a-HfO2 (6.7 OH/nm²), reaction [C5H7O2]* + Ru(tmm)(CO)3 → [C5H7O2]Ru(tmm)(CO)2* + CO (Ru(tmm)(CO)3 = tricarbonyl(trimethylenemethane)ruthenium) at a full inhibitor layer of acetylacetone (enol) (bound by Hacac + OH* → C5H7O2* + H2O; 3.3 per nm²), 1.19 nm² surface unit cell; HSE06-D3(BJ)//r2SCAN+rVV10 (remark: not checked against measurements; one patch of a glass that a learned potential made); ETS relative to the separated reactants: 1.72 eV; transition-state energy relative to the adsorbed state: 2.30 eV; reaction energy from the separated reactants to the adsorbed products: 1.36 eV; E(separated products) − E(separated reactants): 1.31 eV
clean Mo(110), reaction MoOCl4 → MoOCl3* + Cl* at a full inhibitor layer of aniline (bound by aniline → C6H6N* + ½ H2; 2.6 per nm²), less one molecule per cell,, 1.54 nm² surface unit cell; rev-vdW-DF2//r2SCAN+rVV10 (remark: not checked against measurements); ETS relative to the separated reactants: -5.33 eV; transition-state energy relative to the adsorbed state: 0.22 eV
hydrogenated amorphous silicon-carbon alloy (a-SiC:H) with 42 at.% H (model composition Si40C44H60), reaction Si-H + H2O → Si-OH + H2 of one molecule with one Si-H bond, on average for 3 bonds taken as representative; PBE0-D3(BJ) on r2SCAN+rVV10 geometries (remark: barely checked against measurements; the glass is a bond-switching model; probably about 0.2 eV too low, to judge by coupled cluster on molecules); energy of the transition state with respect to the separated reactants (free molecule and glass): 2.09 eV; transition-state energy above the molecule's lowest state beside the bond: 2.34 eV
a-Al2O3 (7.2 OH/nm²), reaction O-H* + Mo(NtBu)2(NMe2)2 → O-Mo(NtBu)2(NMe2)* + HNMe2 (Mo(NtBu)2(NMe2)2 = bis(tert-butylimido)bis(dimethylamido)molybdenum) at a full inhibitor layer of (dimethylamino)trimethylsilane (bound by SiMe3(NMe2) + H* → SiC3H9* + C2H7N; 2.7 per nm²), 1.11 nm² surface unit cell; r2SCAN+rVV10 (remark: not checked against measurements; one patch of a glass that a learned potential made; the slab has a lower form); ETS relative to the separated reactants: 2.03 eV; ΔE‡ shift of the TS level by the inhibitor (inhibited − uninhibited, best site on each): 3.21 eV; reaction energy from the separated reactants to the adsorbed products: 1.43 eV; E(separated products) − E(separated reactants): 0.85 eV
clean W(110), reaction MoCl5 → MoCl4* + Cl* at a full inhibitor layer of (dimethylamino)dimethyl(octyl)silane (bound by SiMe2(nOct)(NMe2) → SiC11H26N* + CH3*; 1.3 per nm²), less one molecule per cell,, 1.48 nm² surface unit cell; rev-vdW-DF2//r2SCAN+rVV10 (remark: not checked against measurements; from a constrained structure, not a true saddle; other bonds change too; the inhibitors move aside, over an unknown barrier); ETS relative to the separated reactants: -5.85 eV; transition-state energy relative to the adsorbed state: 0.49 eV; ΔE‡ shift of the TS level by the inhibitor (inhibited − uninhibited, best site on each): 0.29 eV
a-Si3N4 with 4.3 NH2/nm² and 4.3 NH/nm², reaction N-H* + HfCl4 → N-HfCl3* + HCl at a full inhibitor layer of butyltrihydroxysilane (bound by Si(nBu)(OH)3 + NH2* → SiC4H11O3* + NH3; 3.4 per nm²), less one molecule per cell,, 1.16 nm² surface unit cell; ωB97M-V//r2SCAN+rVV10 (remark: not checked against measurements; an unconfirmed saddle; its edge-sharing tetrahedra may be unusually reactive; one patch of a glass that a learned potential made; the reference layer relaxed to a lower form; the slab has a lower form); ETS relative to the separated reactants: -0.17 eV; transition-state energy relative to the adsorbed state: 1.78 eV; ΔE‡ shift of the TS level by the inhibitor (inhibited − uninhibited, best site on each): 1.16 eV
methylated amorphous SiO2 with 2.8 × 10¹⁴ Si-CH3/cm² and 1.4 × 10¹⁴ OH/cm² (SiOCH model), reaction Ru(tmm)(CO)3 → Ru(tmm)(CO)2* + CO (Ru(tmm)(CO)3 = tricarbonyl(trimethylenemethane)ruthenium) at a full inhibitor layer of (dimethylamino)trimethylsilane (bound by SiMe3(NMe2) + H* → SiC3H9* + C2H7N; 0.7 per nm²), 1.45 nm² surface unit cell; HSE06-D3(BJ)//r2SCAN+rVV10 (remark: not checked against measurements; one patch of a glass that a learned potential made; the slab may have a lower form); ETS relative to the separated reactants: 1.30 eV; transition-state energy relative to the adsorbed state: 1.93 eV; ΔE‡ shift of the TS level by the inhibitor (inhibited − uninhibited, best site on each): 0.15 eV; reaction energy from the separated reactants to the adsorbed products: 1.05 eV; E(separated products) − E(separated reactants): 1.31 eV
hydrogenated amorphous silicon nitride (SiN:H) with 20% H (modelled as Si44N62H26), reaction Si-H + CH3OH → Si-OCH3 + H2 of one molecule with one Si-H bond, lowest found in a search over such bonds; r2SCAN on r2SCAN+rVV10 geometries (remark: barely checked against measurements; the glass is a bond-switching model; probably about 0.2 eV too low, to judge by coupled cluster on molecules); energy of the transition state with respect to the separated reactants (free molecule and glass): 1.06 eV
model native oxide of W: a-WO3, 4.1 OH nm⁻², reaction O-[C3H9Si]* + Hf(NMe2)4 → O-Hf(NMe2)3* + [C3H9Si]NMe2 (Hf(NMe2)4 = tetrakis(dimethylamido)hafnium) at a full inhibitor layer of (dimethylamino)trimethylsilane (bound by SiMe3(NMe2) + H* → SiC3H9* + C2H7N; 2.7 per nm²), 1.46 nm² surface unit cell; optB88-vdW//r2SCAN+rVV10 (remark: not checked against measurements; a lower path may exist; a surface atom is drawn up, over an unknown barrier; an unconfirmed saddle; one patch of a glass that a learned potential made); ETS relative to the separated reactants: 1.35 eV; transition-state energy relative to the adsorbed state: 2.27 eV
hydrogen-free a-SiOC containing 9 at.% carbon (Si42C10O64 cell), reaction Si-C + H2 → Si-H + H-C of one molecule with one Si-C bond, at one 2.05 Å Si–C bond selected for a low transition-state energy, attacked Si coordinated by 2 O and 2 C, leaving C by 4 Si at 100°, 101° and 113° to that bond; rev-vdW-DF2 on r2SCAN+rVV10 geometries (remark: barely checked against measurements; the glass is a bond-switching model; other bonds change too; probably about 0.2 eV too low, to judge by coupled cluster on molecules); energy of the transition state with respect to the separated reactants (free molecule and glass): 1.49 eV; transition-state energy above the molecule's lowest state beside the bond: 1.62 eV
a-MgAl2O4, reaction Al-O + H2O → Al-OH + H-O of one molecule with one Al-O bond, one typical bond, r = 1.78 Å, θ(Al–O–Al) = 112°/117° to it, nearest neighbors of attacked Al: 4 O, of leaving O: 3 Al; r2SCAN on r2SCAN+rVV10 geometries (remark: barely checked against measurements; a learned potential made the glass; other bonds change too; probably about 0.2 eV too low, to judge by coupled cluster on molecules; the search is unsure in glasses with a metal; the attacked bond doesn't fully break; a higher saddle may lie on the way); energy of the transition state with respect to the separated reactants (free molecule and glass): 1.61 eV
hydroxylated monoclinic ZrO2(-111) with 4.5 bridging OH nm⁻², reaction O-H* + Ru(tmm)(CO)3 → O-Ru(CO)3(tmm·H)* (Ru(tmm)(CO)3 = tricarbonyl(trimethylenemethane)ruthenium) at a full inhibitor layer of aniline (bound by aniline + OH* → C6H6N* + H2O; 2.3 per nm²), 1.33 nm² surface unit cell; ωB97M-V//r2SCAN+rVV10 (remark: not checked against measurements; from a constrained structure, not a true saddle; the true top may be higher); ETS relative to the separated reactants: 1.10 eV; transition-state energy relative to the adsorbed state: 2.02 eV; ΔE‡ shift of the TS level by the inhibitor (inhibited − uninhibited, best site on each): 0.66 eV